Na12Nb4O15(O2) in No. 8, (010) surface plane
functional: r2SCAN
surface energy: 0.7 J/m2

V15OsB16 in No. 6
functional: r2SCAN
bulk modulus: 293 GPa

Sc15Hf6Hg4Cd2B36 in No. 12
functional: r2SCAN
density: 7.15 g/cm³
energy above competing phases: 29 meV/atom
cohesive energy: 6.02 eV/atom
states at Fermi level: 0.30 per eV per atom

Zr2Ta2C3 in No. 166
functional: r2SCAN
shear modulus: 170 GPa
Young's modulus: 413 GPa

Zr3Hg2CN in R3m
functional: r2SCAN
net magnetic moment: 0.0 μB/atom

Cs2Ir5O10 in P21/m
functional: r2SCAN
volume: 17 Å³/atom

CaSm2Gd5N8 in No. 139
functional: r2SCAN
formation energy: -1.6 eV/atom

NiTc2O8 in No. 147
functional: r²SCAN+U
remark: the magnetic order is undecided
net magnetic moment: 0.2 μB/atom

SnGe2O6 in No. 136
functional: r²SCAN+U
net magnetic moment: 0.0 μB/atom

LiSi2BO6 in No. 122
functional: r2SCAN
density: 2.70 g/cm³
energy above competing phases: 75 meV/atom
cohesive energy: 6.19 eV/atom

Sc2C3(211) surface in No. 139
functional: r2SCAN
surface energy: 1.7 J/m2

CsTaMoSe2S2 in No. 25
functional: r²SCAN+rVV10
net magnetic moment: 0.0 μB/atom

Ru3Pt2(001) surface in No. 129
functional: r2SCAN
work function: 5.3 eV

Sc2AuAl3 in No. 166, NM calculation
functional: r2SCAN
formation energy: -0.7 eV/atom

VRh4Cu3(11-1) surface in No. 12
functional: r2SCAN
work function: 4.8 eV

Ni2P in No. 62
functional: r2SCAN
net magnetic moment: 0.0 μB/atom

PbCu4Au3O12(001) surface in No. 3
functional: r2SCAN
surface energy: 0.9 J/m2

NdCuGe in No. 194
functional: r2SCAN
bulk modulus: 90 GPa

BaThAs2 in No. 194
functional: r2SCAN
computed band gap: 0.7 eV

Sn3SiO5 in No. 4
functional: G0W0 with spin-orbit coupling
computed band gap: 2.9 eV

ZrAs2O7 in No. 4
functional: r2SCAN
volume: 14 Å³/atom

CeTbSe3 in No. 70
functional: HSE06
remark: 4f levels left out
computed band gap: 2.4 eV

Pt2CuGa(111) surface in No. 123, slab: large
functional: RPBE
adsorption energy of H by RPBE: -0.44 eV
adsorption energy of S by RPBE: -0.91 eV
adsorption energy of H less that of S by RPBE: 0.47 eV

Ta18Ru7 in I4/mmm
functional: r2SCAN
shear modulus: 97 GPa
Young's modulus: 256 GPa